Simulation summary

Ba2Zn [I4/mmm] by DFT-r2SCAN => density of states within about 0.4 eV of the Fermi energy 0.931 states/eV per atom
Mo2CoNi [Pmm2] by TM => density of states within about 0.4 eV of the Fermi energy 0.871 states/eV per atom